Calculated properties

Calculations on Al2Cu3Ni in Cmmm with r²SCAN yield an electric field gradient Vzz at Ni of -3.20 ×10²¹ V/m², an EFG asymmetry parameter η at the Ni site of 0.51, an absolute value of the nuclear quadrupole coupling constant of nickel of 12.5 MHz, a highest zero-field quadrupole resonance frequency of the Ni nuclei of 6.54 MHz, an electric field gradient Vzz at Al of -0.40 ×10²¹ V/m² and an EFG asymmetry parameter η at the Al site of 0.23.
Calculations on MoNdO4Cl in Pbam with r²SCAN yield a nearest-neighbour Mo–O distance of 1.74 Å, a nearest-neighbour Nd–O distance of 2.40 Å and a nearest-neighbour Nd–Cl distance of 2.79 Å.
Calculations on CuLi3B3O7 in P-1 with HSE yield a maximum absolute local magnetic moment on Cu (atomic-sphere integration) of 0.75 Bohr magnetons.
Calculations on Ni2Sc6Te in Immm with r²SCAN yield a magnetisation μ0M of 0.031 T and a Fermi-level spin polarization of -8 %.
With r²SCAN+rVV10, we obtain for HfCe3Tl3S8 in R-3m a nearest-neighbour Hf–S distance of 2.58 Å, a nearest-neighbour Ce–S distance of 2.82 Å and a nearest-neighbour Tl–S distance of 3.20 Å.
Calculations on C3H10HgI3N in P2_1/c with r²SCAN+rVV10 yield a conduction-band effective mass of 0.57 mₑ.
With r²SCAN+U, we obtain for CoCaBaO4 in P2_1/m an electric field gradient Vzz at Ba of -14.0 ×10²¹ V/m², an EFG asymmetry parameter η at the Ba site of 0.17, an absolute value of the nuclear quadrupole coupling constant of barium of 79.8 MHz, a highest zero-field quadrupole resonance frequency of the Ba nuclei of 40.1 MHz, an electric field gradient Vzz at Ca of -2.30 ×10²¹ V/m² and an EFG asymmetry parameter η at the Ca site of 0.82.
With r²SCAN+rVV10, we obtain for Li3TlPa2Se6 in C2/m a mean Li Bader volume of 4.4 Å³, a mean Tl Bader volume of 30.2 Å³, a mean Pa Bader volume of 21.6 Å³ and a mean Se Bader volume of 37.2 Å³.
Calculations on ZnIr9V2 in P4/mmm with r²SCAN (remark: metallic, and in good metals electrons carry most of the heat) yield a B/G of 1.89, a longitudinal speed of sound of 5.40 km/s, a shear-wave speed cs of 3.01 km/s, an average sound speed v_avg of 3.35 km/s, a θD of 415 K and a lower limit of lattice thermal conductivity of 1.1 W/mK.
With r²SCAN, we obtain for Pt4La3Si4 in Immm a volume per atom of 20.4 Å³ per atom.
Calculations on GaMgAg2S4 in I-4 with r²SCAN yield a magnetisation μ0M of 0.034 T and a Fermi-level spin polarization of -15 %.
With r²SCAN, we obtain for Ag4CuPd in C2/m an ε″ (interband, 0.5 eV) of 16, an ε″ (interband, 0.75 eV) of 5.2, an ε″ (interband, 1 eV) of 2.9, an ε″ (interband, 1.25 eV) of 2.6, an ε″ (interband, 1.5 eV) of 4.9 and an ε″ (interband, 2 eV) of 8.2.
Calculations on PtSrF5 in C2/c with r²SCAN yield a calculated band-gap energy (incl. SOC) of 0.00 eV.
Calculations on Y2CoCu in Amm2 with r²SCAN yield a nearest-neighbour Co–Cu distance of 2.59 Å, a nearest-neighbour Y–Cu distance of 2.83 Å and a nearest-neighbour Y–Co distance of 2.85 Å.
Calculations on Zn3Au4AgCa2 in P-4m2 with r²SCAN yield a ρλ along the worst axis of 18.9 ×10⁻¹⁶ Ω m².
With r²SCAN, we obtain for Nb5Pt in Cmmm a shear modulus G of 68.6 GPa, an E of 185 GPa, a Poisson's ratio ν of 0.35, a density ρ of 10.5 g/cm³, an inverse volume compressibility of 199 GPa and a universal anisotropy of 0.23.
With r²SCAN+rVV10, we obtain for Re2SeS3 in P-1 an elastic constant C45 of -0.5 GPa, an elastic constant C46 of 0.0 GPa and an elastic constant C56 of 0.6 GPa.
With r²SCAN, we obtain for Pd2GaAl4 in R-3m a 400–700 nm absorption cross section per volume of a sphere in water in the small-particle limit of 20 μm²/μm³ and a 700–1350 nm absorption cross section per volume of a sphere in water in the small-particle limit of 3.0 μm²/μm³.
With r²SCAN+U, we obtain for KFe3C4O12 in C2 a maximum sphere-projected spin moment of 4.00 Bohr magnetons.
With r²SCAN, we obtain for Sc3Ni3Al in Cmcm a color coordinate L* of 76, an a* coordinate in CIELAB color space of 1, a b* (CIELAB color) of 0.00 and a colour coordinate C* (CIELAB) of 1.
Calculations on La5SrTe8 in I-4 with r²SCAN+rVV10 (remark: metallic, and in good metals electrons carry most of the heat) yield a B/G of 1.95, a longitudinal speed of sound of 3.66 km/s, a shear-wave speed cs of 2.02 km/s, an average sound speed v_avg of 2.25 km/s, a θD of 210 K and a lower limit of lattice thermal conductivity of 0.42 W/mK.
With r²SCAN, we obtain for In4Ba3Ge4 in Immm a mean Ba Bader volume of 28.5 Å³, a mean In Bader volume of 27.2 Å³ and a mean Ge Bader volume of 30.6 Å³.
With r²SCAN, we obtain for the 193Ir nuclear gamma resonance (NGR) spectrum of IrNiSc2 in P4/mmm a δIS (Ir, rel. to Ir metal) of 1.36 mm/s.
Calculations on ZrGeTe3Se in Cmc2_1 with r²SCAN+rVV10 yield a formation enthalpy of -0.67 eV/atom.
Calculations on C7H19Cl2CuN3 in P-1 with r²SCAN+rVV10 yield an electric field gradient Vzz at Cu of -10.8 ×10²¹ V/m², an EFG asymmetry parameter η at the Cu site of 0.20, an absolute value of the nuclear quadrupole coupling constant of copper of 57.4 MHz and a highest zero-field quadrupole resonance frequency of the Cu nuclei of 28.9 MHz.
Calculations on PdIrLaGe2 in P4/nmm with r²SCAN yield an ε″ (interband, 3 eV) of 11 and an ε″ (interband, 5 eV) of 9.1.
Calculations on ScC in Pnma with r²SCAN yield a DOS(EF) of 0.27 per eV per atom.
With r²SCAN+rVV10, we obtain for C18H26N4O12Zn in P-1 a shear modulus G of 9.1 GPa, an E of 24.4 GPa, a Poisson's ratio ν of 0.34, a density ρ of 1.81 g/cm³, an inverse volume compressibility of 21.3 GPa and a universal anisotropy of 2.9.
Calculations on TbCmV2O8 in I-4m2 with r²SCAN yield a volume per atom of 13.8 Å³ per atom.
With r²SCAN, we obtain for Ti2AgS4 in C2/m an electric field gradient Vzz at Ag of -2.98 ×10²¹ V/m², an EFG asymmetry parameter η at the Ag site of 0.81, an electric field gradient Vzz at Ti of -1.61 ×10²¹ V/m², an EFG asymmetry parameter η at the Ti site of 0.05, an absolute value of the nuclear quadrupole coupling constant of titanium of 9.59 MHz and a highest zero-field quadrupole resonance frequency of the Ti nuclei of 2.05 MHz.
Calculations on AlPdO2 in R-3m with r²SCAN yield an ε″ (interband, 3 eV) of 3.6 and an ε″ (interband, 5 eV) of 3.8.
Calculations on Ni2AsP in P2_1/c with r²SCAN yield a ρλ along the worst axis of 27.2 ×10⁻¹⁶ Ω m².